DFT results

Ho₅Ru₁₉P₁₂ (space group #189) was studied in r2SCAN meta-GGA, where its plasma frequency equals 2.05 eV, its rms Fermi velocity equals 2.42 ×10⁵ m/s, its resistivity times mean free path equals 30.2 ×10⁻¹⁶ Ω m², its lowest plasma frequency equals 1.31 eV, its highest plasma frequency equals 3.03 eV and its resistivity times mean free path along best axis equals 14.0 ×10⁻¹⁶ Ω m².
Within r2SCAN meta-GGA, Ca₃Pt₄In₇ (space group #12) is found to have a states at the Fermi level per eV per atom of its element (Ca 3d) of 0.30, a states at the Fermi level per eV per atom of its element (Pt 5d) of 0.22, a states at the Fermi level per eV per atom of its element (In 5s) of 0.056 and a states at the Fermi level per eV per atom of its element (In 5p) of 0.39.
Gd3Au3Bi4 (space group I-43d) was studied in r²SCAN+rVV10, where its electrons per atom (filled shells, Gd 5d) equals 2.1, its band centre from the valence band top (filled shells, Gd 5d) equals -2.46 eV, its electrons per atom (filled shells, Gd 4f) equals 7.1, its band centre from the valence band top (filled shells, Gd 4f) equals -5.75 eV, its electrons per atom (filled shells, Au 5d) equals 9.6 and its band centre from the valence band top (filled shells, Au 5d) equals -5.06 eV.
Cs3LiMn2Br9 (space group P-3m1) was studied in r²SCAN+U+rVV10, where its magnetisation equals 0.23 T and its spin polarisation at Fermi level equals 100 %.
SrNiIrSi₂ (space group #119) was studied in r2SCAN meta-GGA, where its magnetic moment equals 0.00 μB per atom.
Within r²SCAN+rVV10, C₈H₁₆O₅Sn (space group #15) is found to have an elastic constant (C46) of -5.0 GPa.
Within r2SCAN meta-GGA, BaSrIrO₄ (space group #107) is found to have a magnetic moment of 0.14 μB per atom.
Within r2SCAN meta-GGA, V₅Rh₄Ir (space group #123) is found to have a unscreened plasma energy of free electrons of 6.12 eV, a least unscreened plasma energy over polarisations of 5.34 eV, a lowest plasmon of 11.67 eV, a sunlight absorbed by an opaque piece of 35 %, a daylight through a 10 nm film of 9 % and a width of hyperbolic range of 0.00 eV.
Within r2SCAN meta-GGA, Y₂Fe₃Si₅ (space group #128) is found to have a field gradient Vzz (Y) of 4.32 ×10²¹ V/m² and a field gradient's asymmetry (Y) of 0.45.
Within r2SCAN meta-GGA, Mn₃Fe₁₃ (space group #38) is found to have a states at the Fermi level of 0.73 per eV per atom.
Within r²SCAN + spin-orbit coupling, C7H14N2O4 (space group P-1) is found to have a valence spin splitting of 0.00 meV, a valence spin splitting coefficient α of 0.00 eV Å, a conduction spin splitting of 0.00 meV and a conduction spin splitting coefficient α of 0.00 eV Å.
ordered Rb₀.₂K₀.₈At (space group #71) was studied in r²SCAN+rVV10, where its field gradient Vzz (Rb) equals 0.72 ×10²¹ V/m², its field gradient's asymmetry (Rb) equals 0.95, its quadrupole coupling size (Rb) equals 2.33 MHz and its highest NQR line (Rb) equals 1.33 MHz.